Simulation summary

We ran DFT (LDA) on La2SeSCl2 (Pmn21) (remark: doubtful: it includes the strain energy of another functional's geometry) and found that its ΔE_mix vs. Pnma LaSeCl and Pnma LaSCl is 5.115 meV per atom.